Simulation summary

compound; system; functional; remark; result
V atom inserted into amorphous SiO2; net charge +1, mean of the cells; DD-PBE0 on r2SCAN geometries; "the same calculation in r2SCAN missed its lab check; a learned potential made the glass"; overall barrier to travel 10 Å from the most stable position 0.79 eV
Sn-doped polar orthorhombic (Pca2_1) ZrO2 with Sn on 6.25% of the cation sites and uncompensated vacancies on 3.12% of the O sites; at zero stress, single quasirandom Zr30Sn2O62 supercell without domain walls, tensor axes: 1 long axis, 3 along P (P = 0 in fluorite); DFT-PBEsol; not checked against measurements; "elastic modulus C44 74 GPa; elastic modulus C55 75 GPa; elastic modulus C66 99 GPa"